DFT results

rev-vdW-DF2 gives the bond-breaking step that turns adsorbed CH₂CHCCH into adsorbed CH₂CHCC plus hydrogen adatom on Al/Rh-terminated RhAl(110) (remark: not checked against measurements) a surface reaction energy ΔE, each adsorbate in its own cell of 0.42 eV. r2SCAN+rVV10 predicts that the reaction [C3H7O]* + HfCl4 → Cl* + [C3H7O]HfCl3 at a full inhibitor layer of isopropanol (bound by iPrOH → C3H7O* + ½ H2; 3.8 per nm²) on clean Ru(0001) surface (A = 1.57 nm² per cell) (remark: not checked against measurements; the separated products may be too high) has an E(separated products) − E(separated reactants) of -0.37 eV. PBE0-D3(BJ) on r2SCAN+rVV10 geometries gives the reaction Si-O + H2O → Si-OH + H-O of one molecule with one Si-O bond in glassy Al₂SiO₅ (minimum from a search over such bonds) (remark: the same calculation in r2SCAN+rVV10 missed its lab check on reaction energies; a learned potential made the glass; the search is unsure in glasses with a metal) an energy of reaction from the separated gas molecule and glass, negative when energetically favored of -1.03 eV. r2SCAN+rVV10//rev-vdW-DF2 predicts that the reaction Rh(CH2CHCHCH2)(Cp)* + O* → Rh(CH2CHCCH2)(Cp)* + OH* on Rh(211) (remark: this method puts whole depositions too far uphill; the slab's lower magnetic state isn't used) has a surface reaction energy ΔE, each adsorbate in its own cell of -0.97 eV.